monoclinic HfO$_{2}$ in P2$_{1}$/c, nitrogen–niobium complex (N$_{\mathrm{i}}$–Nb$_{\mathrm{Hf}}$), charge +1, spin 1/2, about C1 symmetry, nucleus: O with 1 Nb at 1.98 Å and 2 Hf at 2.10 to 2.14 Å, 2.9 Å from the atom with the most spin / r2SCAN on HSE06 geometries (remark: this charge is never the stable one; in a test radical the isotropic part was over 25% off the all-electron value) / a$_{iso}$(¹⁷O): -4.68 MHz / axial component of the ¹⁷O hyperfine tensor, (A∥ − A$_{iso}$)/2: -3.01 MHz
α-Al$_{2}$O$_{3}$ in R-3c, oxygen–lanthanum complex (O$_{\mathrm{i}}$–La$_{\mathrm{Al}}$), charge +2, spin 1, about C1 symmetry, nucleus: O with 3 Al at 1.85 to 1.95 Å and 1 La at 2.54 Å, 6.03 Å from the atom with the most spin / HSE06 / a$_{iso}$(¹⁷O): -7.66 MHz / axial component of the ¹⁷O hyperfine tensor, (A∥ − A$_{iso}$)/2: -4.80 MHz / ¹⁷O C$_{Q}$: 2.41 MHz / asymmetry of the EFG tensor: 0.89 / Voronoi spin population of the atom: 0.059 electrons / s-projected spin magnetization within the atom's PAW sphere: 0.002 electrons